{"formula": "am-InGaZnO₄", "case": "Zn atom (bonded to 4 O at 1.93 to 2.06 Å), defect-free, quenched sample 8", "xc": "LAK on r2SCAN geometries", "remark": "such values missed their lab check; a learned potential made the glass; the sign means little, as η is near 1", "⁶⁷Zn quadrupolar coupling constant C_Q [MHz]": 26.5}
{"formula": "amorphous oxide of In and Zn in the atomic ratio 1:3", "case": "Zn atom (bonded to 3 O; 3.93 Å from the defect) at interstitial H (charge +1; as a hydroxyl; nearest metals Zn at 2.5 Å, Zn at 2.5 Å, Zn at 2.6 Å, Zn at 2.6 Å and Zn at 2.6 Å)", "xc": "HSE06 on r2SCAN geometries", "remark": "such values missed their lab check; a learned potential made the glass; includes a lasting rearrangement of the glass", "⁶⁷Zn quadrupolar coupling constant C_Q [MHz]": 48.3}